With rev-vdW-DF2, we obtain for the band of the Hf-N stretch of NH2 bonded to Hf (mixed with the motion of the slab's own bonds; one mode per cell) at the reacting site after the step N-H* + N-Hf(NH2)3* → (N)2Hf(NH2)2* + NH3 (earlier: HfCl4 binds at N-H and loses Cl as HCl, then NH3 replaces the grafted group's Cl with NH2, releasing HCl (three times)) on β-Si3N4(0001) with 6.0 NH2 and 6.0 NH per nm² (1.5 nm² cell) (remark: such values missed their lab check in r2SCAN+rVV10; the product may have lower forms; less sure, as it couples to atoms that were held) a harm. freq. of 565 cm-1.

With r2SCAN+rVV10, we obtain for the reaction Si-H* + Cu(acac)2 → Si-Cu(acac)* + Hacac (ligand exchange on a hydrogen-ended surface) on silicon (100)-(2×1) surface, dimer dangling bonds each saturated by one H (1.18 nm² surface cell) a product-state bond length of the newly formed Cu–Si bond of 2.24 angstrom.

With r²SCAN, we obtain for a vacancy on the O sublattice adjacent to a Ta dopant on a Zr site in m-ZrO2 (charge state +1, at the O site coordinated by 4 Zr at 2.15–2.27 Å) (remark: such values missed their lab check) an initial-state O 1s core-level binding-energy shift relative to the perfect crystal (single atom 1.9 Å from the defect center, lower value of the 2 inequivalent sites at that distance) of 0.71 eV, an O 1s BE shift vs. defect-free bulk in the initial-state approximation (single atom 1.9 Å from the defect centre, higher-valued of 2 environments at this distance) of 0.77 eV, an O 1s binding energy shift relative to defect-free bulk in the initial-state approximation (single atom 2.0 Å from the defect centre) of 0.59 eV, an initial-state O 1s core-level binding-energy shift relative to the perfect crystal (single atom 2.9 Å from the defect center, lower value of the 2 inequivalent sites at that distance) of 0.22 eV, an O 1s BE shift vs. defect-free bulk in the initial-state approximation (single atom 2.9 Å from the defect centre, higher-valued of 2 environments at this distance) of 0.42 eV and an O 1s binding energy shift relative to defect-free bulk in the initial-state approximation (single atom 3.0 Å from the defect centre) of 0.36 eV.

With rev-vdW-DF2, we obtain for a bilayer of GaSe-type GaInS2 (S-In-Ga-S from the bottom) on PtSe2 sliding from AbC AbbA to AbC BccB stacking (stacking notation starts at the bottom, capitals mark anions, common in-plane lattice imposed on the layers) (remark: not checked against measurements; sensitive to the choice of valence shells) an interlayer binding energy (in AbC AbbA stacking) of 17.74 meV/Å², a sliding barrier out of AbC AbbA stacking of 20.42 meV per unit cell, an area-normalised sliding barrier out of AbC AbbA stacking of 1.701 meV/Å², an activation energy for interlayer sliding from AbC BccB stacking of 14.18 meV per unit cell and a peak interlayer shear stress (out of AbC AbbA stacking) of 409 MPa.

Calculations on an O atom (of a hydroxyl; neighbours In at 2.21 Å (which has 6 O), In at 2.23 Å (6 O), In at 2.29 Å (6 O); H at 0.972 Å; 0.97 Å from the defect) at interstitial H (charge +1; as a hydroxyl; nearest metals In at 2.6 Å, In at 2.6 Å, In at 2.6 Å, Ga at 2.7 Å and In at 2.8 Å) in amorphous mixed oxide of indium, gallium and zinc in the atomic proportions 3:1:1 with r2SCAN with a full core hole (remark: such values missed their lab check; a learned potential made the glass; includes a lasting rearrangement of the glass) yield a change in oxygen K-edge X-ray absorption onset energy from that of the same atom without the defect of 1.85 eV and an E_centroid(with defect) − E_centroid(without defect) for the same atom's O K-edge absorption of 0.59 eV.

Calculations on an adatom of Ni on free-standing pentagonal monolayer PdS2 with r2SCAN+rVV10 (remark: such values missed their lab check) yield a transition level ε(0/-) measured from the VBM of 1.35 eV, a transition level ε(0/-) measured down from the CBM of 0.09 eV and an ε(0/-1) − E_vac of -4.40 eV.

Calculations on a Si vacancy with added 2 H near the interface of nitrided SiO2 on 4H-SiC(11-20) (2.2 Å into the 4H-SiC from interface 1) with HSE (remark: one site in one model) yield a net spin moment of the cell at charge -1 of 1 μB and a highest Hirshfeld atomic spin density, on C, q = -1 of 0.57 μB.

With r²SCAN, we obtain for an O atom (bonded to 1 In and 2 Ga at 1.80 to 2.18 Å) in non-crystalline In-Ga oxide of metal composition In:Ga = 1:5 (pristine, quenched model 6) (remark: such values missed their lab check; a learned potential made the glass) a ¹⁷O quadrupolar coupling constant C_Q of 5.24 MHz and a η (EFG) of 0.36.

Calculations on a surface F atom (bonded to Si of the adsorbate; 1.3 Å above the adsorbate-free surface's top heavy atom) beside reacted SiH2I2 (split into FH2ISi (with F from the slab, with no bond to the surface) and I (on Ti)) on fluorinated anatase TiO2 (101) with 5.2 terminal F per nm² plus 5.2 bridging F per nm² (θ = 0.86 nm⁻²) with r2SCAN ΔSCF on r2SCAN+rVV10 geometries (remark: its lab check passed, but had no case like this; other products may be lower) yield an E_B(F 1s) (adsorbate-free surface E_vac = 0, calibrated to one experimental line) of 692.19 eV.

Calculations on a vacancy on the Hf sublattice adjacent to a Ti dopant on a Hf site in hafnon (HfSiO4) (charge 0, atom: O with 1 O at 1.49 Å and 1 Si at 1.70 Å, 1.9 Å from the defect) with r2SCAN ΔSCF (remark: such values missed their lab check; less sure, as charge may have moved towards the hole) yield an O 1s XPS chemical shift relative to the defect-free host of 1.77 eV and a ΔE_B(O 1s) due to final-state effects (vs. the pristine host) of -0.17 eV.

Calculations on a Zn atom (bonded to 4 O; 3.96 Å from the defect) at an O vacancy (charge 0; the missing O was bonded to 4 Zn; nearest metals Zn at 1.7 Å, Zn at 1.7 Å, Zn at 1.8 Å, Zn at 2.4 Å and Zn at 3.2 Å) in non-crystalline In-Zn oxide of metal composition In:Zn = 1:5 with LAK on r2SCAN geometries (remark: such values missed their lab check; a learned potential made the glass) yield a ⁶⁷Zn C_Q of 12.1 MHz.

With r2SCAN with half a core hole, we obtain for an O atom (neighbours Ga at 1.90 Å (which has 5 O), In at 2.10 Å (6 O), In at 2.15 Å (6 O)) in amorphous In-Ga-Zn oxide (In:Ga:Zn = 3:2:1) (defect-free, quenched sample 3, 1 eV broadening, energy scale calibrated to ZnO's measured peak) (remark: such values missed their lab check; a learned potential made the glass) an oxygen K-edge photoabsorption onset (defined by σ reaching 0.25 Mb) of 531.36 eV, a centroid energy of the O K-edge absorption spectrum between 528 and 548 eV of 538.67 eV, a photon energy of the 1st of 2 absorption maxima at the oxygen K edge of 533.7 eV and an O K-edge absorption peak energy (2nd of 2 peaks) of 540.0 eV.

With HSE, we obtain for C on O's site next to Sn on Hf's site in monoclinic HfO2 (P21/c) (charge +1, spin 1/2, on the O site with 3 Hf at a mean 2.08 Å, about C1 symmetry, nucleus: Hf with 7 O at 2.04 to 2.25 Å, 3.07 Å from the atom with the most spin) (remark: this charge is never the stable one; the isotropic part lacks core polarization) an isotropic component of the ¹⁷⁷Hf hyperfine tensor of 20.1 MHz and a ¹⁷⁷Hf anisotropic hyperfine parameter b (A∥ = a + 2b) of 1.54 MHz.

Calculations on HfS2 in space group P-3m1 doped to 1.7×10²¹ cm⁻³ with Cl on the S sublattice (5.56% of sites) (bulk layered host at its undoped r2SCAN+rVV10 lattice constants, regularly spaced neutral dopants, without spin-orbit effects) with r2SCAN on r2SCAN+rVV10 geometries (remark: not checked against measurements) yield a number of conduction electrons per impurity atom of 1.

With CCSD(T)//ωB97X-D3(BJ), we obtain for gaseous SeH(NHtBu) (name: (tert-butylamido)hydridoselenium) (remark: not checked against measurements; the ion is at best metastable) a first adiabatic ionization energy of 7.78 eV.

With RPBE on r2SCAN geometries, we obtain for Sn migration by the vacancy mechanism in Ni2Si (Pnma) (on Ni's site, paired with a vacancy of Ni, axes b < a < c) (remark: the same calculation in r2SCAN missed its lab check; an upper bound) an activation energy for diffusion with a frozen-in vacancy concentration of 0.72 eV.

Calculations on Ge on Al's site next to Ge on Al's site in wurtzite AlN (P63mc) (charge -1, spin 1/2, about Cs symmetry, nucleus: N with 3 Al at 1.86 to 1.89 Å and 1 Ge at 2.03 Å, 4.34 Å from the atom with the most spin, mean of 2 alike) with r2SCAN on HSE06 geometries (remark: this charge is never the stable one; in a test radical the isotropic part was over 25% off the all-electron value) yield a ¹⁴N isotropic hyperfine coupling constant of 19.6 MHz and a ¹⁴N anisotropic hyperfine constant b (A∥ = a + 2b) of 1.93 MHz.

Calculations on a Ru dopant on a Si site in IrSi (Pnma) (rich limits from the elemental reference phases or the onset of spontaneous vacancy formation, neglecting secondary compound phases) with RPBE on r2SCAN geometries (remark: not checked against measurements) yield a heat of solution of bulk ruthenium at the Ir-rich limit of 2.02 eV and a heat of solution of bulk ruthenium at the Si-rich limit of 3.35 eV.

Calculations on the gas-phase dissociation MnCp(CO)(SMe2)⁺ → MnCp(SMe2) + CO⁺ with ωB97M-V//ωB97X-D3(BJ) (remark: not checked against measurements; a ground state's spin is unsure) yield a dissociation energy (T = 0 K) of 9.75 eV.

With HSE, we obtain for S on O's site next to interstitial Li in α-quartz SiO2 (P3221) (net spin 1 μB at charge 0 and 0 μB at charge -1) (remark: one charge is never the lowest (negative U)) a generalised configuration coordinate offset ΔQ between the 0 and -1 charge states of 5.55 amu^½ Å and a max. atomic displacement, 0/-1 of 0.45 angstrom.

Calculations on the wet-etch step in which HF in water breaks the In-As bond of the InAs cluster model In(OH)2(H2O)-AsH2 (1 M etchant, no further explicit water, pathway beginning with the metal binding the incoming group) with PBE0-D3(BJ)/SMD//B3LYP-D4 (remark: this method missed its lab check; the metal has fewer neighbors than in many solids, so may react far more easily than its film; the metal may hold too few waters; ωB97M-V's barriers on metals are below measured ones) yield an overall free-energy barrier ΔG‡ (25 °C, largest climb from the reactants or any earlier minimum, even an off-pathway one) of 102.9 kJ mol⁻¹ and a common logarithm of the transition-state theory (TST) rate per bond per second in 1 molar etchant at 25 °C of -5.2.

With r²SCAN, we obtain for rutile GeO2:Mo (P42/mnm) with Mo_Ge on 2.08% of Ge sites, 7.5×10²⁰ cm⁻³ (periodic array of neutral dopants, at the undoped r2SCAN lattice, site symmetry mmm) (remark: not checked against measurements) an average bond length around Mo of 1.985 angstrom, a minimum nearest-neighbor bond length d_min of Mo of 1.968 angstrom, a longest Mo nearest-neighbor bond length of 1.994 angstrom, an off-centre displacement of molybdenum of 0.00 angstrom, a M_tot per dopant of 2 μB and a mean undoped-host bond length at the substitution site of 1.888 angstrom.

With harmonic transition-state theory on RPBE//rev-vdW-DF2, we obtain for the splitting of an adsorbed H2 molecule into 2 H adatoms on Rh(100) (remark: it probably has a faster way to split; no saddle was found on the path) a base-10 logarithm of the forward reaction rate constant in s⁻¹ at 200 °C of 13.0, a base-10 logarithm of the forward reaction rate constant in s⁻¹ at 300 °C of 13.1, a base-10 logarithm of the forward reaction rate constant in s⁻¹ at 400 °C of 13.1, a log10(k_rev/s⁻¹) at 300 °C, per site at unit coverages of 9.0 and a log10 of the reactive sticking coefficient at 300 °C of 0.0.

With BEEF-vdW on rev-vdW-DF2 geometries, we obtain for an ordered monolayer of the thiol C12H23F3S (R-SH → RS* + ½ H2, R = 12,12,12-trifluorododecyl) on pristine Ni(111) (surface density 4.81 molecules per nm², 1 in each cell) (remark: this kind of calculation missed its lab check; such changes were mostly too negative) a WF shift vs. uncoated substrate of 0.00 eV.